compound & case & functional & remark & result \\
\hline
dissociation of Mo(N(CH$_{3}$)$_{2}$)4* into Mo(CH$_{3}$NCH$_{2}$)(N(CH$_{3}$)$_{2}$)3* and H* on Mo(110) with 24.0 preadsorbed B atoms per nm² & 1.75 nm² cell & RPBE//rev-vdW-DF2 & this method puts whole depositions too far uphill; the search may have missed a lower arrangement of the layer & energy change of the surface reaction, each species adsorbed on its own -1.11 eV \\
bare Ru(0001) & reaction NiCp2 → Ni(C5H5)* + C5H5* (NiCp2 = bis(cyclopentadienyl)nickel), 1.01 nm² cell & rev-vdW-DF2//r²SCAN+rVV10 & not checked against measurements & reaction energy from the separated reactants to the adsorbed products, with the surface annealed -4.18 eV \\